When a C interstitial defect in diamond cubic Si (Fd$\bar{3}$m) (net spin 0 μB at charge 0 and 1 μB at charge -1) is calculated with DD-r²SCAN (remark: such values missed their lab check), the emission width at 0 K (hole capture at charge -1) is 0.15 eV.